At the r2SCAN meta-GGA level, the (010) surface plane of Y3GaSe2 in #71 (t_film = 8.6 Å) shows a nearest-neighbor distance averaged over all atoms of 2.852 Å, a slab thickness between the outermost nuclei of 6.106 Å and a shortest nearest-neighbor distance of 2.745 Å. According to r²SCAN+D3(BJ), a freestanding sheet of V2Sn3S10 in #12 (1 monolayer) has a nearest-neighbor distance averaged over all atoms of 2.447 Å, a height difference Δz between the highest and lowest atoms of 2.997 Å, a cell parameter a of 3.515 Å and a b of 30.62 Å. According to HSE06 hybrid DFT, the (010) surface of In2Al3P3As2 in Cm (4.0 Å film) has a nearest-neighbor distance averaged over all atoms of 2.361 Å, a slab thickness between the outermost nuclei of 3.102 Å and a shortest nearest-neighbor distance of 2.283 Å. At the DFT (PBEsol) level, the (101) surface of RhIn2 in I4/mcm (4.3 Å film) (remark: doubtful: the cells may differ in a second way, such as a distortion that only some of them made, so their differences needn't come from the stated change) shows a nearest-neighbor distance averaged over all atoms of 2.665 Å, a slab thickness between the outermost nuclei of 2.524 Å and a shortest nearest-neighbor distance of 2.665 Å. According to r2SCAN meta-GGA, the (100) surface plane of TaWN in #129 (t_film = 9.2 Å) has a nearest-neighbor distance averaged over all atoms of 2.126 Å, a slab thickness between the outermost nuclei of 7.664 Å and a shortest nearest-neighbor distance of 1.998 Å. According to DFT (PBEsol), the (11-20) surface of Co2Ni2InSb in P-6m2 (4.2 Å film) (remark: not the ground state) has a nearest-neighbor distance averaged over all atoms of 2.491 Å, a slab thickness between the outermost nuclei of 3.261 Å and a shortest nearest-neighbor distance of 2.449 Å. At the r2SCAN meta-GGA level, the (0001) surface of ZrTi2Ni9 in R-3m (12.5 Å film) shows a nearest-neighbor distance averaged over all atoms of 2.497 Å, a slab thickness between the outermost nuclei of 10.43 Å and a shortest nearest-neighbor distance of 2.445 Å. At the DFT (PBEsol) level, a (110)-cut slab of Ba4Mg5Y (slab thickness of about 12 Å, indexed in the ordered cell, Ba atoms nearest the surface replaced with La) shows a nearest-neighbor distance averaged over all atoms of 3.357 Å, a height difference Δz between the highest and lowest atoms of 8.523 Å and a distance from a substituted site to the nearest host atom in the film of 3.319 Å. According to HSE06 hybrid DFT, the (100) surface plane of LiAgMoO4 in #82 (t_film = 10.1 Å) has a nearest-neighbor distance averaged over all atoms of 1.852 Å, a slab thickness between the outermost nuclei of 10.07 Å and a shortest nearest-neighbor distance of 1.735 Å. At the r2SCAN meta-GGA level, the (010) surface plane of Mg6InGa5 in #12 (t_film = 12.9 Å) shows a nearest-neighbor distance averaged over all atoms of 2.916 Å, a slab thickness between the outermost nuclei of 11.19 Å and a shortest nearest-neighbor distance of 2.876 Å. According to r2SCAN meta-GGA, the (101) surface plane of YGeS in #129 (t_film = 6.9 Å) has a nearest-neighbor distance averaged over all atoms of 2.587 Å, a slab thickness between the outermost nuclei of 5.902 Å and a shortest nearest-neighbor distance of 2.390 Å. According to r2SCAN meta-GGA, the (10-11) surface plane of RhPd4 in #166 (t_film = 4.7 Å) has a nearest-neighbor distance averaged over all atoms of 2.613 Å, a slab thickness between the outermost nuclei of 3.765 Å and a shortest nearest-neighbor distance of 2.548 Å. According to r2SCAN meta-GGA, the (110) surface plane of VNi2Zn in #123 (t_film = 3.6 Å) has a nearest-neighbor distance averaged over all atoms of 2.431 Å, a slab thickness between the outermost nuclei of 2.057 Å and a shortest nearest-neighbor distance of 2.399 Å. At the HSE06 hybrid DFT level, the (001) surface plane of LiO in #62 (t_film = 12.3 Å) shows a nearest-neighbor distance averaged over all atoms of 1.711 Å, a slab thickness between the outermost nuclei of 10.56 Å and a shortest nearest-neighbor distance of 1.464 Å. At the r2SCAN meta-GGA level, the (110) surface of Mg2NiAg in Fm-3m (8.9 Å film) shows a nearest-neighbor distance averaged over all atoms of 2.682 Å, a slab thickness between the outermost nuclei of 7.024 Å and a shortest nearest-neighbor distance of 2.586 Å. At the r2SCAN meta-GGA level, the (110) surface plane of MgYPt2 in #225 (t_film = 7.0 Å) shows a nearest-neighbor distance averaged over all atoms of 2.802 Å, a slab thickness between the outermost nuclei of 4.852 Å and a shortest nearest-neighbor distance of 2.732 Å. At the HSE06 hybrid DFT level, the (100) surface plane of Zn2AlNO2 in #36 (t_film = 14.2 Å) shows a nearest-neighbor distance averaged over all atoms of 1.858 Å, a slab thickness between the outermost nuclei of 12.38 Å and a shortest nearest-neighbor distance of 1.783 Å. At the r²SCAN+D3(BJ) level, a freestanding sheet of WMoS3Se in #12 (1 monolayer) shows a nearest-neighbor distance averaged over all atoms of 2.422 Å, a height difference Δz between the highest and lowest atoms of 3.269 Å, a cell parameter a of 3.202 Å and a b of 5.546 Å. At the HSE06 hybrid DFT level, the (001) surface plane of AuInTe2 in #121 (t_film = 20.7 Å) shows a nearest-neighbor distance averaged over all atoms of 2.646 Å and a shortest nearest-neighbor distance of 2.569 Å. According to r²SCAN+D3(BJ), a freestanding sheet of Ti2Te2P in #166 (3-layer stack) has a nearest-neighbor distance averaged over all atoms of 2.592 Å, a height difference Δz between the highest and lowest atoms of 25.50 Å and an average layer-to-layer distance of 9.611 Å. At the r2SCAN meta-GGA level, the (10-10) surface plane of Hf2TlC MAX phase (t_film = 8.6 Å) shows a nearest-neighbor distance averaged over all atoms of 2.440 Å, a slab thickness between the outermost nuclei of 8.189 Å and a shortest nearest-neighbor distance of 2.176 Å. At the r2SCAN meta-GGA level, the (11-20) surface of In2Al3P5 in R3m (6.0 Å film) shows a nearest-neighbor distance averaged over all atoms of 2.390 Å, a slab thickness between the outermost nuclei of 4.696 Å and a shortest nearest-neighbor distance of 2.307 Å. According to r2SCAN meta-GGA, the (110) surface plane of ScNbRuRh in #216 (t_film = 13.4 Å) has a nearest-neighbor distance averaged over all atoms of 2.667 Å, a slab thickness between the outermost nuclei of 11.86 Å and a shortest nearest-neighbor distance of 2.529 Å. At the r2SCAN meta-GGA level, the (110) surface plane of Pd2AuSn4 in #12 (t_film = 11.2 Å) shows a nearest-neighbor distance averaged over all atoms of 2.688 Å, a slab thickness between the outermost nuclei of 9.803 Å and a shortest nearest-neighbor distance of 2.630 Å. According to DFT (PBEsol), a (110) film of HfTiNbSn (about 12 Å thick, with Al for the outermost Sn) has a nearest-neighbor distance averaged over all atoms of 2.790 Å, a height difference Δz between the highest and lowest atoms of 9.867 Å and a distance from a substituted site to the nearest host atom in the film of 2.894 Å. According to r2SCAN meta-GGA, the (0001) surface of V2WMo2 in R-3m (17.7 Å film) has a nearest-neighbor distance averaged over all atoms of 2.563 Å, a slab thickness between the outermost nuclei of 16.38 Å and a shortest nearest-neighbor distance of 2.354 Å. According to r2SCAN meta-GGA, the (10-10) surface plane of La6RhCo2 in #162 (t_film = 12.1 Å) has a nearest-neighbor distance averaged over all atoms of 2.627 Å, a slab thickness between the outermost nuclei of 10.11 Å and a shortest nearest-neighbor distance of 2.480 Å. At the r2SCAN meta-GGA level, the (110) surface plane of YNb2Ru3 in #123 (t_film = 8.9 Å) shows a nearest-neighbor distance averaged over all atoms of 2.662 Å, a slab thickness between the outermost nuclei of 7.647 Å and a shortest nearest-neighbor distance of 2.483 Å. At the HSE06+D3 level, a freestanding sheet of ZrSn2S6 in #162 (3-layer stack) shows a nearest-neighbor distance averaged over all atoms of 2.558 Å, a height difference Δz between the highest and lowest atoms of 15.24 Å and an average layer-to-layer distance of 6.168 Å. At the r2SCAN meta-GGA level, the (110) surface plane of Au8Ag in #139 (t_film = 18.3 Å) shows a nearest-neighbor distance averaged over all atoms of 2.890 Å, a slab thickness between the outermost nuclei of 16.39 Å and a shortest nearest-neighbor distance of 2.870 Å. According to r2SCAN meta-GGA, the (101) surface plane of KRh2P2 in #139 (t_film = 3.7 Å) has a nearest-neighbor distance averaged over all atoms of 2.455 Å, a slab thickness between the outermost nuclei of 2.444 Å and a shortest nearest-neighbor distance of 2.210 Å. At the DFT (PBEsol) level, the (11-20) surface plane of HfNbCS in #187 (t_film = 8.3 Å) shows a nearest-neighbor distance averaged over all atoms of 2.259 Å, a slab thickness between the outermost nuclei of 7.132 Å and a shortest nearest-neighbor distance of 2.099 Å.